crystal; symmetry; system; method; remark; result
α-aluminium oxide; R-3c, rhombohedral; Cuᵢ-N(O) complex, q = +3, S = 3/2, approximately C1 symmetry; r²SCAN on HSE06 geometries; -; "net spin on all the Al atoms 0.02 electrons; net spin on all the Cu atoms 0.91 electrons; net spin on all the N atoms 1.01 electrons; net spin on all the O atoms 1.07 electrons"
4H-carborundum; P6₃mc, hexagonal; O(C)-Al(Si) complex, 4H host, C-sublattice h site and Si-sublattice k site, 0 charge state, spin-1/2, near-C1 symmetry; r²SCAN on HSE06 geometries; -; "net spin on all the Al atoms 0.02 electrons; net spin on all the C atoms 0.19 electrons; net spin on all the O atoms 0.10 electrons; net spin on all the Si atoms 0.69 electrons"
wurtzite aluminium nitride; P6₃mc, hexagonal; Zr(Al)-C(N) complex, spin-1/2 defect with charge +1 in a roughly C_3v configuration; HSE06 hybrid DFT; -; "net spin on all the Al atoms 0.03 electrons; net spin on all the C atoms 0.65 electrons; net spin on all the N atoms 0.18 electrons; net spin on all the Zr atoms 0.14 electrons"
m-hafnium dioxide; -; Lu(Hf)-Al(Hf) complex, q = -1, S = 1/2, approximately C1 symmetry; DD-PBE0 on HSE06 geometries; this charge is never the stable one; "net spin on all the Al atoms -0.01 electrons; net spin on all the Hf atoms -0.02 electrons; net spin on all the Lu atoms 0.01 electrons; net spin on all the O atoms 1.02 electrons"
carbon (C); Fd-3m, cubic; Sn(C)-Al(C) complex, charge state 0, total spin 1/2, point group approx. Cs; HSE06 hybrid DFT; -; "net spin on all the Al atoms 0.02 electrons; net spin on all the C atoms 0.96 electrons; net spin on all the Sn atoms 0.02 electrons"
bixbyite yttrium(III) oxide; -; Zr(Y)-Al(Y) complex, defect charge 0, S = 1/2, Y positions (6 × O, d_avg = 2.28 Å) and (6 × O, d_avg = 2.28 Å), ~C1 point symmetry; HSE06 hybrid DFT; -; "net spin on all the Al atoms 0.01 electrons; net spin on all the O atoms 0.38 electrons; net spin on all the Y atoms 0.62 electrons; net spin on all the Zr atoms 0.00 electrons"
magnesium monoxide (MgO); Fm-3m, cubic; Ti(Mg)-Al(Mg) complex, defect charge 0, electron spin 3/2, point symmetry close to C_2v; HSE06 hybrid DFT; -; "net spin on all the Al atoms 0.01 electrons; net spin on all the Mg atoms 0.28 electrons; net spin on all the O atoms 0.49 electrons; net spin on all the Ti atoms 2.22 electrons"
hafnon (hafnium(IV) silicate); -; N(O)-Al(Si) complex, q = +1, S = 1/2, approximately C1 symmetry; r²SCAN on HSE06 geometries; this charge is never the stable one; "net spin on all the Al atoms 0.00 electrons; net spin on all the Hf atoms -0.01 electrons; net spin on all the N atoms 0.81 electrons; net spin on all the O atoms 0.18 electrons; net spin on all the Si atoms 0.01 electrons"
wurtzite GaN; P63mc; Al on Ga's site next to Li on Ga's site, charge -1, spin 1/2, about C1 symmetry; DD-PBE0 on HSE06 geometries; -; "net spin on all the Al atoms 0.00 electrons; net spin on all the Ga atoms -0.01 electrons; net spin on all the Li atoms 0.02 electrons; net spin on all the N atoms 1.00 electrons"
quartz-type germanium oxide; -; Y(Ge)-Al(Ge) complex, q = -1, S = 1/2, approximately C1 symmetry; PBEsol on HSE06 geometries; -; "net spin on all the Al atoms -0.01 electrons; net spin on all the Ge atoms 0.00 electrons; net spin on all the O atoms 1.01 electrons; net spin on all the Y atoms 0.00 electrons"
β-Ga2O3; C2/m; Al on Ga's site next to Li on Ga's site, charge 0, spin 1, on the Ga site with 4 O at a mean 1.84 Å and the Ga site with 6 O at a mean 2.00 Å, about C1 symmetry; PBEsol on HSE06 geometries; -; "net spin on all the Al atoms -0.01 electrons; net spin on all the Ga atoms -0.03 electrons; net spin on all the Li atoms -0.01 electrons; net spin on all the O atoms 2.04 electrons"
rutile tin(IV) oxide; P4₂/mnm, tetragonal; Al(Sn)-Al(Sn) complex, Q = 0, S = 1, ~C1; r²SCAN on HSE06 geometries; -; "net spin on all the Al atoms -0.02 electrons; net spin on all the O atoms 2.06 electrons; net spin on all the Sn atoms -0.03 electrons"
zircon (ZrSiO₄); -; Al(Si), charge state 0, total spin 1/2, point group approx. Cs; PBEsol on HSE06 geometries; a lower, rearranged state exists; "net spin on all the Al atoms -0.01 electrons; net spin on all the O atoms 1.04 electrons; net spin on all the Si atoms -0.01 electrons; net spin on all the Zr atoms -0.03 electrons"
beta-trisilicon tetranitride; -; Al(Si)-Al(Si) complex, charge state -1, total spin 1/2, point group approx. Cs; DD-PBE0 on HSE06 geometries; -; "net spin on all the Al atoms 0.00 electrons; net spin on all the N atoms 0.99 electrons; net spin on all the Si atoms 0.01 electrons"